First-principles data

compound, system, method, remark, 0 K thermochemical limit for the reaction [eV]
gas-phase dissociative ionization e⁻ + SiEt(OMe)3 → SiEt(OMe)2 + OCH3⁺ (rearranged) + 2 e⁻, -, PBE0-D3(BJ)//ωB97X-D3(BJ), not checked against measurements, 12.29
the gas-phase dissociative electron attachment e⁻ + IrOCl3 → IrCl3⁻ + O, -, PBE0-D3(BJ)//ωB97X-D3(BJ), not checked against measurements; a ground state's spin is unsure, 0.49
gas-phase ion-pair formation e⁻ + RhMeF → RhMe⁺ + F⁻ + e⁻, -, r²SCAN-D4//ωB97X-D3(BJ), not checked against measurements, 8.69
the gas-phase ion-pair formation e⁻ + COI2 → CI2⁺ + O⁻ + e⁻, -, CCSD(T)//ωB97X-D3(BJ), not checked against measurements, 13.98
gas-phase dissociative electron attachment e⁻ + InCl2(NMe2) → InCl(NMe2) + Cl⁻, -, CCSD(T)//ωB97X-D3(BJ), not checked against measurements, 0.23
gas-phase negative ion formation via e⁻ + CoCl(CO) → Co(CO)⁻ + Cl, -, CCSD(T)//ωB97X-D3(BJ), not checked against measurements, 3.68
gas-phase DEA reaction InOBr + e⁻ → InO + Br⁻, -, ωB97M-V//ωB97X-D3(BJ), not checked against measurements, -0.69
gas-phase DEA reaction BClBr2 + e⁻ → BBr2 + Cl⁻, -, B2GP-PLYP-D3(BJ)//ωB97X-D3(BJ), not checked against measurements, 1.46
gas-phase dissociative electron attachment e⁻ + Hf(OtBu)3 → Hf(OtBu)2⁻ + OtBu, -, B2GP-PLYP-D3(BJ)//ωB97X-D3(BJ), not checked against measurements, 4.93
gas-phase dissociative electron attachment e⁻ + TiCp(OH) → TiCp⁻ + OH, -, ωB97M-V//ωB97X-D3(BJ), not checked against measurements; a ground state's spin is unsure, 4.98
gas-phase dissociative ionization e⁻ + SiMe3F → SiMe3⁺ + F + 2 e⁻, -, r²SCAN-D4//ωB97X-D3(BJ), not checked against measurements, 13.01
the gas-phase dissociative ionization e⁻ + ReO2Cl2 → ReO2Cl⁺ + Cl + 2 e⁻, -, CCSD(T)//ωB97X-D3(BJ), not checked against measurements; some of this molecule's thresholds have a large triples correction, 12.88
gas-phase ion-pair formation e⁻ + GeMeI3 → GeMeI2⁺ + I⁻ + e⁻, -, B2GP-PLYP-D3(BJ)//ωB97X-D3(BJ), not checked against measurements, 6.87
reaction BH(NH2)(g) + e⁻ → BH(g) + NH2⁺(g) + 2e⁻, -, r²SCAN-D4//ωB97X-D3(BJ), not checked against measurements, 16.50
gas-phase dissociative electron attachment e⁻ + Hf(tBu)(OMe)3 → Hf(OMe)3⁻ + tBu, -, B2GP-PLYP-D3(BJ)//ωB97X-D3(BJ), not checked against measurements, 2.59
gas-phase DEA reaction GeH2Br + e⁻ → GeH2 + Br⁻, -, CCSD(T)//ωB97X-D3(BJ), not checked against measurements, -0.87
gas-phase dissociative ionization e⁻ + Ru(CO)3(CNMe) → Ru(CO)2(CNMe)⁺ + CO + 2 e⁻, CNMe: methyl isocyanide, r²SCAN-D4//ωB97X-D3(BJ), not checked against measurements, 8.66
dissociative ionization of gaseous ZnF2 into ZnF + F⁺ + 2 e⁻ by electron impact, -, B2GP-PLYP-D3(BJ)//ωB97X-D3(BJ), not checked against measurements, 22.45
gas-phase dissociative electron attachment e⁻ + NMe2 → MeN=CH2 + H⁻, parent molecule: dimethylaminyl radical, PBE0-D3(BJ)//ωB97X-D3(BJ), not checked against measurements, 0.98
the gas-phase ion-pair formation e⁻ + CF3CHFCHF2 → CF3CHF⁻ + CHF2⁺ + e⁻, "parent molecule: 1,1,1,2,3,3-hexafluoropropane", PBE0-D3(BJ)//ωB97X-D3(BJ), not checked against measurements, 11.18
the gas-phase dissociative ionization e⁻ + POI → PI⁺ + O + 2 e⁻, -, r²SCAN-D4//ωB97X-D3(BJ), not checked against measurements, 14.94
gas-phase dissociative electron attachment e⁻ + MoO2EtCl → MoO2Et + Cl⁻, -, PBE0-D3(BJ)//ωB97X-D3(BJ), not checked against measurements, 0.75
dissociative ionization of gaseous IrF4 into IrF3 + F⁺ + 2 e⁻ by electron impact, -, B2GP-PLYP-D3(BJ)//ωB97X-D3(BJ), not checked against measurements, 21.17
the gas-phase ion-pair formation e⁻ + GaCl(OH2) → GaCl⁻ + H2O⁺ + e⁻, -, ωB97M-V//ωB97X-D3(BJ), not checked against measurements, 12.62